First-principles data

Compound, Space group, System, lab value, Method, Remark, Result
C2H12Ga2N2, "P21/c, No. 14", at 8 GPa, -, vdW-DF-C09, -, reciprocal of the direction-averaged inverse hole effective mass 1.422 m0
CaSnC2O6, R-3, +1.5% biaxial strain in the (0001) plane, -, LDA, -, reciprocal of the direction-averaged inverse hole effective mass 2.198 m0; energy difference ΔE with respect to the unstrained lattice 1.844 meV atom⁻¹; average in-plane stress (tensile positive) 1.586 GPa
InGa3Al4N2As6, Cm, -, -, r2SCAN, -, reciprocal of the direction-averaged inverse hole effective mass 0.236 m0
α-SnSe, Pnma, +1.5% uniaxial strain along [001], "unstrained SnSe (orthorhombic, Pnma): hole mass 0.15 m_e (density-of-states)", rev-vdW-DF2, -, reciprocal of the direction-averaged inverse hole effective mass 0.266 m0; energy difference ΔE with respect to the unstrained lattice 0.372 meV atom⁻¹; axial stress under uniaxial loading (tensile positive) 0.318 GPa
CuAl3P2Se2, "P-4m2, No. 115", -, -, PBEsol+U+SOC, -, reciprocal of the direction-averaged inverse hole effective mass 0.394 m0; shear modulus (VRH average) 35.42 GPa; E_Hill 92.23 GPa; elastic stiffness coefficient c11 136.3 GPa; elastic stiffness coefficient c12 36.97 GPa
AsF3, P63/mmc, -, -, LDA, -, reciprocal of the direction-averaged inverse hole effective mass 1.437 m0
delafossite InAgO2, R-3m, +3.38% shear strain between [1-100] and [11-20], -, SCAN+rVV10, doubtful, reciprocal of the direction-averaged inverse hole effective mass 0.870 m0
Ga3AlTeSe3, "P3m1, No. 156", at 3 GPa, -, r2SCAN+D3(BJ), -, reciprocal of the direction-averaged inverse hole effective mass 0.276 m0
C3H12AlN, R3m, -, -, r2SCAN+D3(BJ), doubtful, reciprocal of the direction-averaged inverse hole effective mass 3.510 m0
N, Immm, at 1.5 GPa, -, LDA, doubtful, reciprocal of the direction-averaged inverse hole effective mass 3.864 m0
C11H15AgCl2N2O2, "P1, No. 1", -, -, r2SCAN+D3(BJ), -, reciprocal of the direction-averaged inverse hole effective mass 3.586 m0
YGaH4F2, I4/mmm, -, -, HSE06, doubtful, reciprocal of the direction-averaged inverse hole effective mass 0.513 m0